DFT results

With r²SCAN shifted to the HSE06 gap+SOC, we obtain for Tl3(B12H12)Cl (space group R-3m, rhombohedral) a direct absorption onset at α = 1 μm⁻¹ of 4.50 eV, a calculated onset energy in excess of the band gap Eg of 0.03 eV, a direct absorption onset at α = 10 μm⁻¹ of 4.63 eV, a direct-transition absorption coefficient α(589 nm) of 0.00 per μm and an ideal solar cell efficiency η (thickness L = 0.5 μm, direct absorption) of 0.0 %.
Calculations on C8H12N6O3 (space group P-1, triclinic) with r²SCAN+rVV10 shifted to the HSE06 gap yield a direct absorption onset at α = 1 μm⁻¹ of 4.37 eV, a calculated onset energy in excess of the band gap Eg of 0.07 eV, a direct absorption onset at α = 10 μm⁻¹ of 4.44 eV, a direct-transition absorption coefficient α(589 nm) of 0.00 per μm and an ideal solar cell efficiency η (thickness L = 0.5 μm, direct absorption) of 0.0 %.
Calculations on KTl2PrI6 (space group R3, rhombohedral) with r²SCAN+rVV10 shifted to the HSE06 gap (remark: 4f levels left out) yield a direct absorption onset at α = 1 μm⁻¹ of 3.75 eV, a calculated onset energy in excess of the band gap Eg of 0.08 eV, a direct absorption onset at α = 10 μm⁻¹ of 3.91 eV, a direct-transition absorption coefficient α(589 nm) of 0.00 per μm and an ideal solar cell efficiency η (thickness L = 0.5 μm, direct absorption) of 0.4 %.
Calculations on C10H8Cl2N2S2Si (space group P-1, triclinic) with r²SCAN+rVV10 shifted to the HSE06 gap yield a direct absorption onset at α = 1 μm⁻¹ of 3.51 eV, a calculated onset energy in excess of the band gap Eg of 0.04 eV, a direct absorption onset at α = 10 μm⁻¹ of 3.89 eV, a direct-transition absorption coefficient α(589 nm) of 0.00 per μm and an ideal solar cell efficiency η (thickness L = 0.5 μm, direct absorption) of 1.2 %.